According to r2SCAN+rVV10, Ba<sub>2</sub>MnNbO<sub>6</sub> (space group Fm-3m, no. 225) (spin polarization neglected) (remark: doubtful: it includes the strain energy of another functional's geometry) has an E − E<sub>FM</sub> (FM-initialized reference) of 1896 meV per Mn atom.

At the PBEsol+U level, Mg2MnO6W (space group P21/c, monoclinic) (magnetic moments reversed on every other (001) plane) (remark: doubtful: it includes the strain energy of another functional's geometry) shows an E − E<sub>FM</sub> (FM-initialized reference) of -5.83 meV per Mn atom.

According to vdW-DF-cx, Na2MnTeO6 (space group R3) (no spin) (remark: doubtful: it includes the strain energy of another functional's geometry) has an E − E<sub>FM</sub> (FM-initialized reference) of 1348 meV per Mn atom.

At the TM level, MnO<sub>4</sub> (space group P2/m, no. 10) (spins antiparallel between neighbouring (010) planes) (remark: doubtful: it includes the strain energy of another functional's geometry) shows an E − E<sub>FM</sub> (FM-initialized reference) of 189.6 meV per Mn atom.

According to DFT (LDA), K3MnCl5 (space group I4/mcm) (no spin) (remark: doubtful: it includes the strain energy of another functional's geometry) has an E − E<sub>FM</sub> (FM-initialized reference) of 2697 meV per Mn atom.

At the SCAN level, HfZr2Mn3 (space group P-3m1) (no spin) (remark: doubtful: it includes the strain energy of another functional's geometry) shows an E − E<sub>FM</sub> (FM-initialized reference) of 150.8 meV per Mn atom.

According to DFT-r2SCAN, Hf<sub>2</sub>MnPt<sub>9</sub> (space group P4/mmm, no. 123) (spins antiparallel between neighbouring (110) planes) (remark: doubtful: it includes the strain energy of another functional's geometry) has an E − E<sub>FM</sub> (FM-initialized reference) of 40.78 meV per Mn atom.

According to WC, Sr2LaMn2O7 (space group I4mm) (no spin) (remark: doubtful: it includes the strain energy of another functional's geometry) has an E − E<sub>FM</sub> (FM-initialized reference) of 965.4 meV per Mn atom.

At the DFT-PBEsol level, Cd<sub>4</sub>MnPd<sub>5</sub> (space group P4/mmm, no. 123) (spins antiparallel between neighbouring (110) planes) (remark: doubtful) shows an E − E<sub>FM</sub> (FM-initialized reference) of -111.4 meV per Mn atom.

At the DFT (LDA) level, MnPd<sub>11</sub> (space group Immm, no. 71) (spin polarization neglected) (remark: doubtful: it includes the strain energy of another functional's geometry) shows an E − E<sub>FM</sub> (FM-initialized reference) of 859.1 meV per Mn atom.

At the DFT (LDA) level, Mg<sub>2</sub>MnCl<sub>6</sub> (space group C2/m, no. 12) (spin polarization neglected) (remark: doubtful: it includes the strain energy of another functional's geometry) shows an E − E<sub>FM</sub> (FM-initialized reference) of 1672 meV per Mn atom.

At the SCAN level, LiGaMn<sub>2</sub>O<sub>6</sub> (space group R3, no. 146) (spins antiparallel between neighbouring (0001) planes) (remark: doubtful: it includes the strain energy of another functional's geometry) shows an E − E<sub>FM</sub> (FM-initialized reference) of -9.00 meV per Mn atom.

According to MS0, Sc<sub>5</sub>MnPd<sub>4</sub> (space group P4/mmm, no. 123) (spin polarization neglected) (remark: doubtful: it includes the strain energy of another functional's geometry) has an E − E<sub>FM</sub> (FM-initialized reference) of -18.30 meV per Mn atom.

According to vdW-DF-C09, BaLa<sub>2</sub>MnS<sub>5</sub> (space group I4/mcm, no. 140) (spins antiparallel between neighbouring (101) planes) (remark: doubtful: it includes the strain energy of another functional's geometry) has an E − E<sub>FM</sub> (FM-initialized reference) of -61.29 meV per Mn atom.

At the LAK level, namansilite (NaMnSi<sub>2</sub>O<sub>6</sub>) (spin polarization neglected) (remark: doubtful: it includes the strain energy of another functional's geometry) shows an E − E<sub>FM</sub> (FM-initialized reference) of 2836 meV per Mn atom.

According to PBEsol+SOC, Sc2MnTeO8 (space group Cmmm) (spins alternating (001) planes) (remark: doubtful: it includes the strain energy of another functional's geometry) has an E − E<sub>FM</sub> (FM-initialized reference) of -1.63 meV per Mn atom.

At the DFT (LDA) level, Na<sub>2</sub>MnF<sub>6</sub> (space group P-31m, no. 162) (spins antiparallel between neighbouring (0001) planes) (remark: doubtful: it includes the strain energy of another functional's geometry) shows an E − E<sub>FM</sub> (FM-initialized reference) of 0.47 meV per Mn atom.

At the DFT-r2SCAN level, ZrNbMn<sub>2</sub> (space group I4<sub>1</sub>/amd, no. 141) (spins antiparallel between neighbouring (001) planes) (remark: doubtful: it includes the strain energy of another functional's geometry) shows an E − E<sub>FM</sub> (FM-initialized reference) of 9.86 meV per Mn atom.

According to RPA@PBEsol, Ni2In-type Mn<sub>2</sub>Sn (spin polarization neglected) (remark: doubtful: it includes the strain energy of another functional's geometry) has an E − E<sub>FM</sub> (FM-initialized reference) of 522.9 meV per Mn atom.

According to vdW-DF-cx, MnBr<sub>3</sub> (space group R-3, no. 148) (spins antiparallel between neighbouring (0001) planes) (remark: doubtful: it includes the strain energy of another functional's geometry) has an E − E<sub>FM</sub> (FM-initialized reference) of 29.72 meV per Mn atom.

According to DFT (LDA), LaMnNP (space group P4/nmm, no. 129) (spin polarization neglected) (remark: doubtful: it includes the strain energy of another functional's geometry) has an E − E<sub>FM</sub> (FM-initialized reference) of -47.96 meV per Mn atom.

At the DFT-r2SCAN level, ScMn<sub>6</sub>Al<sub>2</sub>Ge<sub>4</sub> (space group P-6m2, no. 187) (spin polarization neglected) (remark: doubtful: it includes the strain energy of another functional's geometry) shows an E − E<sub>FM</sub> (FM-initialized reference) of 488.3 meV per Mn atom.

At the r2SCAN-L level, Rb2MgMnF6 (space group Fm-3m) (spins alternating (001) planes) (remark: doubtful: it includes the strain energy of another functional's geometry) shows an E − E<sub>FM</sub> (FM-initialized reference) of -2.34 meV per Mn atom.

At the DFT-r2SCAN level, TaNbMn (space group Imma) (no spin) (remark: doubtful: it includes the strain energy of another functional's geometry) shows an E − E<sub>FM</sub> (FM-initialized reference) of 128.9 meV per Mn atom.

According to rev-vdW-DF2, ScMn<sub>2</sub>Ga<sub>5</sub> (space group I4/mmm, no. 139) (spin polarization neglected) (remark: doubtful: it includes the strain energy of another functional's geometry) has an E − E<sub>FM</sub> (FM-initialized reference) of 453.4 meV per Mn atom.

According to DFT-r2SCAN, MnGaGe (space group P4/nmm) (no spin) (remark: doubtful) has an E − E<sub>FM</sub> (FM-initialized reference) of 687.6 meV per Mn atom.

At the PBEsol+U+SOC level, MnS<sub>6</sub>F<sub>2</sub> (space group C2/m, no. 12) (spins antiparallel between neighbouring (110) planes) (remark: doubtful: it includes the strain energy of another functional's geometry) shows an E − E<sub>FM</sub> (FM-initialized reference) of -4.52 meV per Mn atom.

At the DFT-PBEsol level, MnTcF<sub>6</sub> (space group Fm-3m, no. 225) (spin polarization neglected) shows an E − E<sub>FM</sub> (FM-initialized reference) of 2794 meV per Mn atom.

At the DFT-r2SCAN level, Li5MnPt6 (space group Immm) (spins alternating (001) planes) (remark: doubtful: it includes the strain energy of another functional's geometry) shows an E − E<sub>FM</sub> (FM-initialized reference) of 15.42 meV per Mn atom.

According to DFT (LDA), Mn3Si4 (space group I4/mmm) (no spin) (remark: doubtful: it includes the strain energy of another functional's geometry) has an E − E<sub>FM</sub> (FM-initialized reference) of -0.41 meV per Mn atom.

At the AM05 level, MgMn<sub>2</sub>Hg<sub>2</sub>Te<sub>5</sub> (space group Cm, no. 8) (spins antiparallel between neighbouring (010) planes) (remark: doubtful: it includes the strain energy of another functional's geometry) shows an E − E<sub>FM</sub> (FM-initialized reference) of -52.07 meV per Mn atom.

According to SOGGA11, CaMn<sub>2</sub>P<sub>2</sub> (space group I4/mmm, no. 139) (spins antiparallel between neighbouring (100) planes) (remark: doubtful: it includes the strain energy of another functional's geometry) has an E − E<sub>FM</sub> (FM-initialized reference) of 53.29 meV per Mn atom.